DFT results

Compound  System  Method  Remark  Energy change on adsorption of the intact molecule (negative if bound) [eV]
a-SiO2 with a surface OH coverage of 4.1 per nm²  H2O adsorbed on a full inhibitor layer of 2,2,6,6-tetramethyl-3,5-heptanedione (enol) (bound by Hthd + OH* → C11H19O2* + H2O; 1.4 per nm²), slab cell with a surface area of 1.45 nm²  r2SCAN+rVV10  this method missed its lab check on layers' densities and losses; one patch of a glass that a learned potential made; the reference surface relaxed to a lower form; the slab has a lower form  -0.50